Simulation summary

When oxygen vacancy near the a-SiO₂/a-InGaZnO₄ interface (depth in a-InGaZnO₄ = 0.8 Å, relative to interface 1) is calculated with HISS (remark: one site in one model; shallow levels aren't counted; a lower structure may be missing), the stable charge state q for any E_F in the a-InGaZnO₄ gap is 2 e.
We ran LC-ωPBE-D3(BJ)/SMD//B3LYP-D4 with no outer waters on the aqueous conversion of [ReO3F(H2O)2] (distorted octahedral, singlet) to [ReO3F(H2O)] (trigonal bipyramidal, singlet) (balanced by liquid water) (remark: not checked against measurements) and found that its change in standard Gibbs free energy at 25 °C is 6.1 kJ mol⁻¹.
When a Ni substitutional on B in c-boron nitride (1×10^20 uncharged defects per cm³, each with 3 unpaired electrons) is calculated with PBEsol (partly with r²SCAN force constants) + T-matrix and Boltzmann transport (remark: the same calculation in r2SCAN missed its lab check; leaves out scattering by the defect's spin or reorientation; from a small supercell, whose images affect the defect strongly), the phonon thermal conductivity degradation (T = 300 K) is 57 % and the thermal resistivity increment ΔW (300 K) is 1.5 m K/kW.
When a Zn atom (bonded to 4 O; 3.47 Å from the defect) at an O vacancy (charge 0; the missing O was bonded to 1 In, 1 Ga and 2 Zn; nearest metals Ga at 1.6 Å, Zn at 1.7 Å, In at 2.4 Å, Zn at 2.6 Å and Zn at 3.3 Å) in amorphous 1:1:4 indium-gallium-zinc oxide is calculated with HSE06 on r²SCAN geometries (remark: such values missed their lab check; a learned potential made the glass), the C_Q(⁶⁷Zn) is 20.8 MHz.
We ran r²SCAN on HSE06 geometries on a missing N atom paired with an As substitutional on N in wurtzite gallium(III) nitride (charge 0, spin 1/2, about Cs symmetry, nucleus: Ga with 4 N at 1.92 to 1.94 Å, 6.19 Å from the atom with the most spin) and found that its ⁶⁹Ga quadrupolar coupling constant C_Q is 3.59 MHz and its Voronoi spin population of the atom is 0.011 electrons.
When a supported Ti_4 cluster on a single layer of WS₂ (most stable cluster geometry obtained, surface reaction not included) is calculated with DFT (PBEsol) (remark: the same calculation in r2SCAN+rVV10 missed its lab check), the island binding energy per atom with respect to well-separated adatoms (> 0 if bound) is 1.57 eV, the formation energy per atom with respect to bulk metal is 1.74 eV and the energy released per atom on forming the adsorbed cluster from free gas-phase atoms (positive if exothermic) is 4.08 eV.
We ran HSE06-D3(BJ)//r²SCAN+rVV10 on the reaction [C4H10O2Si]H* + HfCp(NMe2)3 → [C4H10O2Si]Hf(C5H5)(NMe2)2* + HNMe2 (HfCp(NMe2)3 = (cyclopentadienyl)tris(dimethylamido)hafnium) at a full inhibitor layer of butyltrihydroxysilane (bound by Si(nBu)(OH)3 + H* → SiC4H11O2* + H2O; 2.8 per nm²) on a-SiO₂ with an OH site density of 4.1 sites/nm² (lateral cell area: 1.45 nm²) (remark: not checked against measurements; one patch of a glass that a learned potential made; the slab has a lower form) and found that its reaction energy with the products still adsorbed, referenced to the separated reactants is -1.70 eV and its overall reaction energy, separated reactants to separated products is -1.16 eV.
We ran hybrid DFT (HSE06) on a Ga atom (bonded to 4 O at 1.82 to 1.86 Å; 6.5 Å into the amorphous InGa3Zn2O8 from the interface) in a stack of a-HfO₂/a-InGa₃Zn₂O₈ stack (remark: one small model of the interface) and found that its q_Ga (IAO, ground state) is 1.08 e.
When outward hopping of H atoms at the RhAl(110) surface with Al/Rh termination (H areal density 1.3 × 10¹⁴ cm⁻², depth 2.15–4.3 Å → 0–2.15 Å, lowest-energy subsurface site in each range, w/o tunneling) is calculated with RPBE + harmonic transition-state theory on rescaled rev-vdW-DF2 geometries and vibrations (remark: not checked against measurements), the log10 of the rate coefficient in 1/s at 200 °C is 10.7, the log10 of the rate coefficient in 1/s at 300 °C is 11.1 and the log10 of the rate coefficient in 1/s at 400 °C is 11.4.
When SiMe3(NHSiMe3) adsorbed on hydroxylated monoclinic HfO2(-111), with 2.3 terminal OH and 2.3 bridging OH per nm² (intact molecule, surface coverage 0.76 nm^-2) is calculated with r²SCAN+rVV10, the shortest N(adsorbate)-Hf(surface) bond length is 2.46 Å, the min. d(H···O), H-bond with the adsorbed molecule's N-H as the donor is 2.00 Å, the largest Si-N bond length change upon adsorption is 0.082 Å, the largest N-H bond length change upon adsorption is 0.027 Å and the largest Si-C bond length change upon adsorption is 0.010 Å.
We ran r²SCAN-D4//ωB97X-D3(BJ) on the reaction Ni(CO)₃(OH₂)(g) + e⁻ → Ni(CO)₃⁻(g) + H₂O⁺(g) + e⁻ (remark: not checked against measurements) and found that its thermochemical threshold at 0 K is 11.25 eV.
We ran DFT (r2SCAN) on an O vacancy with 2 Al occupying the place of 2 neighboring Hf in the interfacial region of amorphous HfO₂ on amorphous In₂O₃ (depth in a-HfO₂ = 5.4 Å, relative to interface 1) (remark: one site in one model; a nearby site is lower; a lower state of another sort isn't counted; a lower structure may be missing; includes a wider rearrangement of the stack; not checked against measurements) and found that its passivation reaction energy (negative if exothermic) exchanging atoms with fcc Al and hcp Hf (Fermi level at mid-gap of amorphous In2O3) is 5.48 eV.
We ran scalar-relativistic ωB97M-V on the Rb–Hf pair (neutral atoms, isolated) (ΔE = E_pair − ΣE_atom, lowest electronic state identified) (remark: not checked against measurements) and found that its interaction potential at an internuclear distance of 0.8 Å is 555.2 eV, its interaction potential at an internuclear distance of 0.9 Å is 347.1 eV and its interaction potential at an internuclear distance of 1 Å is 223.0 eV.
We ran a collision-limit estimate on CCSD(T)//PBE0-D3(BJ) on the gas-phase reaction SeBr → Se + Br (remark: not checked against measurements) and found that its log10 of the upper limit to the high-pressure-limit rate constant (s⁻¹) at 200 °C is -8.9, its log10 of the upper limit to the high-pressure-limit rate constant (s⁻¹) at 300 °C is -4.8 and its log10 of the upper limit to the high-pressure-limit rate constant (s⁻¹) at 400 °C is -1.9.
We ran DFT (LDA) on m-phase ZrO₂ (P21/c) containing lutetium at 12.5% and niobium at 12.5% of all cations (zero stress, one Zr₂₄Lu₄Nb₄O₆₄ special quasirandom structure (SQS)) (remark: not checked against measurements) and found that its orientationally averaged ε_∞ is 5.44.
We ran DFT (r2SCAN) on wurtzite Al₀.₇₅Sc₀.₂₅N doped with Zr (6.25% of cation sites), charge-compensated by cation vacancies (2.08% of cation sites) ((0001) film, ε_xx = ε_yy = +3%, single SQS cell (Al₃₂Sc₁₂Zr₃N₄₈)) (remark: not checked against measurements; linear only in small fields) and found that its static relative permittivity ε_r normal to c at constant strain is 10.22 and its low-frequency dielectric constant for E ∥ c, clamped cell is 18.18.
When gaseous VCl2 (name: vanadium dichloride) is calculated with ωB97M-V without VV10//ωB97X-D3(BJ) (remark: not checked against measurements), the static isotropic electronic polarizability α_iso is 8.92 Å³.
When the ligand transfer F* + Ga(NMe2)3 → NMe2* + GaF(NMe2)2, which hands NMe2 to a top Hf atom (originally bonded to 6 F) on HfF4(100) (1.52 nm² cell) is calculated with transition-state theory on ωB97M-V//r²SCAN+rVV10 (remark: r2SCAN+rVV10 missed its lab check on barriers; a higher saddle may lie on the way; a lower path may exist; the products lie above the transition state), the base-10 logarithm of the forward rate constant in s⁻¹ at 150 °C, with the adsorbed state as the initial state is 2.7, the base-10 logarithm of the forward rate constant in s⁻¹ at 250 °C, with the adsorbed state as the initial state is 4.5 and the base-10 logarithm of the forward rate constant in s⁻¹ at 350 °C, with the adsorbed state as the initial state is 5.7.
We ran r²SCAN ΔSCF on a Ga atom (neighbours O at 1.79, 1.83, 1.88 and 1.90 Å; nearest metal Ga at 2.91 Å; 2.97 Å from the defect) at interstitial H (charge +1; as a hydroxyl; nearest metals Ga at 2.4 Å, Ga at 2.6 Å, In at 2.6 Å, Ga at 2.8 Å and Ga at 2.9 Å) in amorphous 1:4:1 indium-gallium-zinc oxide (remark: not checked against measurements; a learned potential made the glass; includes a lasting rearrangement of the glass; without the cell's charged background, about 0.2 eV higher per unit of positive charge) and found that its Ga 2p core-level binding energy shift relative to the Ga average in the defect-free film is 0.45 eV.
When a stack of MoS2, WS2 and MoS2 (bottom to top) in AbA BcB AbA stacking (sites lettered from the bottom, anions in capitals, strained to a common lattice) is calculated with HSE06 on r²SCAN+rVV10 geometries (remark: not checked against measurements), the projected weight of the lowest-energy conduction band state on layer 2 from the bottom is 0.00 % and the projected weight of the lowest-energy conduction band state on layer 3 from the bottom is 50 %.
We ran rev-vdW-DF2 on SiBr2Cl adsorbed on Si-terminated NbSi2(10-12) (remark: some starts fell apart, so it may be short-lived) and found that its shortest adsorbate-to-substrate Si–Nb bond distance is 2.58 Å, its shortest adsorbate-to-substrate Br–Nb bond distance is 2.97 Å, its intramolecular Cl–Si bond length of the adsorbed species is 2.10 Å and its maximum Si-Br bond length within the adsorbate is 2.43 Å.
We ran ωB97X-D3(BJ) on the transition state of the gas-phase protolysis RhCl(CO)2 + H2O2 → Rh(OOH)(CO)2 + HCl (singlet path) and found that its length of the Rh-Cl bond being cleaved is 2.80 Å, its MBO of the breaking Rh–Cl bond is 0.26, its length of the H-O bond being cleaved is 1.94 Å, its MBO of the breaking H–O bond is 0.06, its length of the developing rhodium–oxygen bond is 1.99 Å and its Mayer bond order (MBO) of the Rh–O bond being formed is 0.73.
When a surface O atom (bonded to H and Si, and to Ga of the adsorbate; donating an H bond to O; level with the adsorbate-free surface's top heavy atom) beside intact adsorbed GaMe3 on Si(100)-(2×1) with one OH and one H coadsorbed on each dimer in a non-alternating arrangement along the row (adsorption density 0.85 nm⁻²) is calculated with HSE06 ΔSCF on r²SCAN+rVV10 geometries (remark: its lab check passed, but had no case like this), the BE(O 1s) relative to E_vac of the surface prior to adsorption (single-line experimental calibration) is 536.91 eV.
We ran rev-vdW-DF2 on an ordered monolayer of the amine C6H7N (R-NH2 → RNH2*, R = phenyl) on bare α-Al₂O₃(0001) slab (2.56 molecules/nm², 1 per cell) (remark: this kind of calculation missed its lab check; such tilts were far too large) and found that its tail-group tilt (from surface normal) is 55 deg.